Simulation summary

## cubic boron nitride, complex formed by a B vacancy and a Si-on-B substitution (V_B–Si_B), charge -1, spin 1/2, about Cs symmetry
r²SCAN on HSE06 geometries results
combined contribution of all boron atoms to the net spin magnetisation: -0.03 electrons
combined contribution of all nitrogen atoms to the net spin magnetisation: 1.02 electrons
combined contribution of all silicon atoms to the net spin magnetisation: 0.00 electrons

## N-adatom 2×2 surface of AlN(0001), covered with H, reaction H(g) + H* → H2(g) (abstraction by a radical) at a surface N adatom, 1.00 nm² cell
transition-state theory on ωB97M-V//r²SCAN+rVV10 results
remark: r2SCAN+rVV10 missed its lab check on barriers
log10 of the reaction rate per free site in s⁻¹ from the gas at 1 Torr and 1100 °C: 3.2
log10 of the reaction rate per free site in s⁻¹ from the gas at 1 Torr and 1350 °C: 3.6
log10 of the reaction rate per free site in s⁻¹ from the gas at 1 Torr and 1600 °C: 3.9

## α-quartz SiO₂(101̄0) at 7.6 vicinal silanol groups/nm², etch step (*O)SiF3 + HCl(g) → *OH + SiClF3(g) (HCl breaking the last Si-O back bond; once the site has reacted with 2 HF), 1.31 nm² cell
HSE06-D3(BJ)//r²SCAN+rVV10 with a CCSD(T) cluster correction results
remark: not checked against measurements
E_ads = E(surface + reactant) − E(surface) − E(reactant): -0.38 eV
net energy change from isolated reactants to isolated products: 0.39 eV
reaction energy from separated reactants to adsorbed products: 0.10 eV
energy required to desorb the volatile reaction product: 0.28 eV

## unpassivated germanium (100) in the p(2×2) tilted-dimer structure, surface Ge atom (bonded to 3 Ge, and to O of the adsorbate; 0.7 Å below the adsorbate-free surface's top heavy atom) beside intact adsorbed AlMe2(OiPr), coverage 0.78 per nm²
r²SCAN ΔSCF on r²SCAN+rVV10 geometries results
remark: its lab check passed, but had no case like this; a 3p hole stands in for the 3d one
Ge 3d5/2 binding energy (referenced to the vacuum level of the adsorbate-free surface, calibrated to one measured line): 34.17 eV
Ge 3d5/2 binding energy shift relative to the substrate peak: 0.37 eV
initial-state Ge 3d5/2 chemical shift referenced to the substrate signal: 0.19 eV
final-state component of the Ge 3d5/2 CLS (referenced to the substrate line): 0.18 eV

## clean TiN(100) surface, N atom (in C2H6N; bonded to 2 C, and to Ti of the surface) of the adsorbed product of the step Zr(NMe2)4 → Zr(NMe2)3* + NMe2*, coverage 0.86 per nm²
r²SCAN ΔSCF on r²SCAN+rVV10 geometries results
remark: not checked against measurements; the program warned about the relaxation's electronic state; the product may have lower forms; the hole is probably overscreened in this small cell
N 1s binding energy plus the adsorbate-free surface's work function, minus the 1s binding energy of N bonded to 2 C and Zr in gas-phase Zr(NMe2)4: -2.14 eV
final-state (screening) part of the N 1s shift (relative to N bonded to 2 C and Zr in gaseous Zr(NMe2)4, after adding the adsorbate-free surface's work function): -1.99 eV

## bare Ag(111), ordered monolayer of the thiol C11H24OS (R-SH → RS* + ½ H2, R = 11-hydroxyundecyl), 4.63 molecules per nm², 1 per cell
optB88-vdW on rev-vdW-DF2 geometries results
remark: this kind of calculation missed its lab check; without the metal adatoms that real thiolates bind; such changes were mostly too negative; noisy by about 0.05 eV
work function shift ΔΦ on coating: -0.22 eV

## Mg₃CdTe₄ in P4̄3m, Ag-on-Mg substitution (Ag_Mg), an ordered alloy, in the growth that favours it most, with chemical potentials relative to the elements of -0.08 eV for Ag and -1.96 eV for Mg
r²SCAN+rVV10 with HSE06 band edges results
remark: the defect may not keep this charge in a larger cell; not checked against measurements
defect formation energy ΔHD,q (q = +2, EF = EV): 1.31 eV

## B on Zr's site in amorphous Cu50Zr50, mean over sites
RPBE on r²SCAN geometries results
remark: not checked against measurements; a learned potential made the glass; only 1 site gave a value
substitution energy relative to bulk B and bulk Zr: 0.99 eV

## cobalt disilicide in Fm3̄m, vacancy-mediated migration of Ga, on Si's site, paired with a vacancy of Si
optB86b-vdW on r²SCAN geometries results
remark: the same calculation in r2SCAN missed its lab check; a structure wasn't relaxed in its final electronic state; a saddle isn't fully relaxed; an upper bound
activation energy of diffusion at a fixed vacancy concentration: 1.46 eV

## HfO₂:Y (Pca2₁, 12.5% cation-site substitution, 3.12% of O sites vacant for charge balance), (001) film at +2% biaxial strain, one quasi-random Hf28Y4O62 cell, single domain, axis 1 the long one and 3 along the polarization as counted from fluorite
DFT (PBEsol) results
remark: not checked against measurements
e33: -1.81 C/m2
e31: -2.62 C/m2
e32: -1.73 C/m2
e15: -0.43 C/m2
e24: 0.42 C/m2

## transition state of the gas-phase silylation Ni(Me-amd)2 + SiH4 → Ni(Me-amd)(SiH3) + HMe-amd, triplet path; HMe-amd: N,N'-dimethylacetamidine, Me-amd: N,N'-dimethylacetamidinate
ωB97X-D3(BJ) results
r(H–N) for the bond being formed: 1.38 Å
Mayer bond order of the forming H-N bond: 0.26

## polar Pca2_1 HfO₂(001) slab between the (110) faces of two tungsten electrodes shorted together, 8 cation planes thick, bcc W strained to fit the film, abrupt single-domain model, polarization counted from cubic fluorite, with 1/2 H added for each outermost cation at its top interface, polarized toward the top interface, planes counted from the interface that the polarization points away from
r²SCAN+rVV10 results
remark: not checked against measurements
cation ⟨q_Bader⟩ in cation layer 7: 2.65 e
cation ⟨q_Bader⟩ in cation layer 8: 2.35 e

## CH₃CCH₃* → CH₃CCH₂* + H* step on the (001) face of Al/Cu-terminated η2-CuAl, indexed with b < c < a
harmonic transition-state theory on rev-vdW-DF2 results
remark: this method missed its lab check on barriers
lg(k_fwd/s⁻¹) at 200 °C: 3.9
lg(k_fwd/s⁻¹) at 300 °C: 5.6
lg(k_fwd/s⁻¹) at 400 °C: 6.9
log10 kb (s⁻¹ per site, unit coverages) at 300 °C: 5.9

## alpha-aluminium oxide, Li-on-Al substitution (Li_Al), net spin 2 μB at charge +2 and 1 μB at charge +1
r2SCAN meta-GGA results
remark: the spin is unsure; one charge would lose its carrier to a band; this method missed its lab check
(+2/+1) charge transition level above the VBM: -0.24 eV
(+2/+1) charge transition level below the CBM: 7.40 eV

## surface reaction Si₃H₈(ads) → SiH₃SiH₂SiH₂(ads) + H(ads) on Ni/Si-terminated NiSi(111) initially covered with PF₃ at 2.6 per nm², 1.16 nm² cell
harmonic transition-state theory on optB88-vdW//rev-vdW-DF2 results
remark: the same calculation in rev-vdW-DF2 missed its lab check on clean surfaces' barriers
log10 kb (s⁻¹ per site, unit coverages) at 300 °C: 0.0

## SiH₃SiHSiH₃(ads) on NiSi₂(111) (Si-term., 1.7 PF₃/nm² preadsorbed), 1.15 nm² cell
optB88-vdW//rev-vdW-DF2 results
remark: the same calculation in rev-vdW-DF2 missed its lab check on clean surfaces; an adsorbed state may be short-lived
formation energy relative to SiH₄(g) and H₂(g): -1.11 eV
coverage-induced change in adsorption energy from the clean surface (positive if weaker): -0.22 eV